Ti2Ru2Co2ZnAl (space group P-4m2, #115); DFT (PBEsol); bulk modulus: 212 GPa
ordered Zn4Al0.5Ga0.5 (space group C2/m, #12), -0.5% biaxial strain parallel to (001); DFT (PBEsol); density of states within about 0.2 eV of the Fermi level: 0.291 states/eV per atom; energy relative to the unstrained cell: 0.372 meV/atom; mean in-plane stress, positive in tension: -0.744 GPa
PbSnBeSe3 (space group P21/m, #11); SOGGA; volume: 25.4 Å³/atom
HfVO4 (space group I41md), +1.5% uniaxial strain along [100]; DFT (r2SCAN); volume: 11.2 Å³/atom
SrY2H8 (space group P4/mmm, #123); hybrid DFT (HSE06); volume: 14.8 Å³/atom
TiNi5Cu10 (space group Cmmm, #65); DFT (PBEsol); volume: 11.3 Å³/atom
VZnHgGa (space group Pmmm, #47); PBEsol+DMFT; largest lasting moment of a d shell in the paramagnet: 1.262 μB; largest instantaneous moment of a d shell: 2.355 μB; mass enhancement of the quasiparticles: 2.267
CaPAsO6 (space group P312); DFT (r2SCAN); volume: 10.8 Å³/atom
YLuMg2P2O2 (space group P2/m, #10); MACE-MPA-0+D3(BJ) (machine-learned potential); formation energy: -2.13 eV/atom
NaHgSe (space group C2/m); PET-MAD-S 1.6 (machine-learned potential); bulk modulus: 15 GPa
V3ZrS8 (space group R-3m); r2SCAN+D3(BJ); formation energy: -1.22 eV/atom
BaLuCuS3 (space group Cmcm, #63); MACE-MPA-0 (machine-learned potential); volume: 22.5 Å³/atom
MgLa2SiS6 (space group R-3, #148); DFT (r2SCAN); bulk modulus: 69 GPa
ordered Tl2Cd0.5Hg0.5SiTe4 (space group P-42m, #111); PET-OMat-S (machine-learned potential); volume: 33.4 Å³/atom
A-site-ordered perovskite YV4Cu3O12; DFT (r2SCAN); net magnetic moment: 0.10 μB/atom
CdSnZn2O4 (space group Pmm2); LMBJ (remark: doubtful); hole mass (harmonic mean over directions): 6.589 m_e